DFT-HSE06 run on BN (space group F-43m), Zn on B's site, charge 0, spin 1/2, about C3v symmetry, nucleus: N with 3 B at 1.53 Å and 1 Zn at 1.86 Å, with the most spin finished: ¹⁴N Fermi contact hyperfine constant = 17.6 MHz, ¹⁴N dipolar HFCC A_dip (A∥ = A_iso + 2A_dip) = 23.0 MHz, ¹⁴N NQCC = 2.07 MHz, asymmetry parameter η = 0.00, Voronoi spin population of the atom = 0.397 electrons, atomic s spin population ρ_s (PAW sphere) = 0.012 electrons